First-principles data

When the (001) surface of SrRh2As2 [P21/c] (16.7 Å film) is calculated with r2SCAN+SOC, the density of states N(E) averaged over approximately EF ± 0.2 eV is 0.362 states/eV per atom. When ordered Ge1.5SnSi0.5N4 [Pm] is calculated with B3LYP, the calculated widest band gap in the vicinity of the Fermi level is 3.237 eV and the calculated energy gap between occupied and unoccupied states is 3.237 eV. When Rb4IrO4 [I4/m] is calculated with r2SCAN meta-GGA (remark: not the ground state), the formation enthalpy is -1.34 eV/atom. We ran HSE06 hybrid DFT on a (10-10)-oriented surface of MgAgCl3 [P-31m] (17.0 Å film) and found that its ionization potential (IP) is 8.29 eV. When Si on the Pd site in B2 PdCu (1 in 16) is calculated with r2SCAN meta-GGA, the unit-cell edge length a is 2.971 Å, the average distance from the dopant site to its 8 nearest neighbors is 2.502 Å and the ΔV/V (per-atom volumes) is -0.850 %. We ran r2SCAN+rVV10 on Bi on the Sb site (11-fold site) in Ti2Ru3Sb2 [R3m] (1 in 14) and found that its substitution energy is 1.12 eV. When Se substituting for O (site 1 of 3) in gamma-Ti3O5 [C2/c] (1 in 20) is calculated with HSE06 hybrid DFT (remark: doubtful: it includes the strain energy of another functional's geometry), the substitution energy is 5.61 eV. When Co3Ga2 [P4/mmm] is calculated with DFT (PBEsol), the density of states N(E) averaged over approximately EF ± 0.2 eV is 0.736 states/eV per atom, the spin polarization near the Fermi level is -27.61 %, the VRH shear modulus G is 78.76 GPa, the polycrystalline Young's modulus (Hill) is 209.2 GPa, the stiffness matrix element C11 is 261.8 GPa and the stiffness matrix element C12 is 163.2 GPa. We ran MS-PBEl on a neutral P-site vacancy (site 2 of 4) in Cu4GaP10 [R3m] (30-atom cell) and found that its density of states N(E) averaged over approximately EF ± 0.4 eV is 0.236 states/eV per atom. We ran HSEsol on a (10-10)-oriented surface of Ca2Mg6Y [P6/mmm] (7.9 Å film) and found that its work function φ is 3.37 eV. When a (101)-oriented surface of RbSrSb [P4/nmm] (9.3 Å film) is calculated with r2SCAN meta-GGA, the ionization potential (IP) is 2.84 eV. We ran DFT (PBEsol) on Ga substituting for Al in Ag2Zn3Al2 [C2/m] (1 in 8) and found that its density of states N(E) averaged over approximately EF ± 0.4 eV is 0.303 states/eV per atom. When a (010)-oriented surface of La3Rh4Ga2 [C2/m] (8.4 Å film) is calculated with HSE06 hybrid DFT, the density of states N(E) averaged over approximately EF ± 0.2 eV is 0.541 states/eV per atom. We ran vdW-DF2 on Al7P4Sb2As [P1] and found that its volume is 24.7 Å³/atom. When SrCuO4 [P-1] is calculated with DFT (PBEsol), the VRH shear modulus G is 26.97 GPa, the polycrystalline Young's modulus (Hill) is 71.52 GPa, the Poisson's ratio (Voigt–Reuss–Hill average) is 0.326, the polycrystalline longitudinal elastic wave velocity vl is 4.760 km s⁻¹ and the speed of sound (shear waves, polycrystal) is 2.418 km s⁻¹. When a sheet of InSbGeTe4 [R3m] (2 layers) is calculated with HSE03, the calculated direct gap Eg,dir is 0.635 eV. We ran PET-OMAD-S (machine-learned potential) on MgAg3In3 [R-3] and found that its VRH shear modulus G is 26.51 GPa, its polycrystalline Young's modulus (Hill) is 69.44 GPa, its stiffness matrix element C11 is 81.19 GPa, its stiffness matrix element C12 is 40.11 GPa, its stiffness matrix element C13 is 42.07 GPa and its stiffness matrix element C33 is 161.2 GPa. We ran HISS on a neutral Pd vacancy in YRhPdIn [F-43m] (32-atom cell) and found that its density of states N(E) averaged over approximately EF ± 0.4 eV is 0.477 states/eV per atom. When Pd on the Sn site in chalcopyrite zinc tin diarsenide (1 in 8) is calculated with DFT (PBEsol) (remark: doubtful), the substitution energy is 1.06 eV. When La2YP2 [P4/mbm] is calculated with PET-OMAD-S (machine-learned potential), the volume is 24.6 Å³/atom. When a neutral As interstitial in In4AlAs4Sb [I-4m2] (30-atom cell, from the pure elements) is calculated with r2SCAN+rVV10, the formation energy E_f is 2.56 eV. When a neutral P antisite on the Al site (site 2 of 3) in InAl5P6 [C222] (24-atom cell) is calculated with HSE06 hybrid DFT, the calculated widest band gap in the vicinity of the Fermi level is 0.817 eV, the calculated energy gap between occupied and unoccupied states is 0.000 eV, the total spin magnetic moment of the cell is 0.000 Bohr magnetons and the largest on-site spin moment is 0.000 Bohr magnetons. When a (010)-oriented surface of KTlO [C2/m] (5.4 Å film) is calculated with PBEsol+D3(BJ), the ionization potential (IP) is 3.02 eV. We ran HSE12s on a (100)-oriented surface of Fr2SnI4 [I4/mmm] (12.3 Å film) and found that its ionization potential (IP) is 4.99 eV.